Calculated properties

* AlI2Br (C2/m, #12): r²SCAN+D4 density 3.65 g/cm³